First-principles data

Calculations on a (100) slab of SrNdGaO4 [Pna21, orthorhombic] (against: CdTe) with band alignment in G0W0 (on r2SCAN's bands) (remark: 4f levels left out) yield a barrier for electrons from CdTe by G0W0 of 4.78 eV, a barrier for holes from CdTe by G0W0 of -0.41 eV and a limiting barrier from CdTe by G0W0 of -0.41 eV.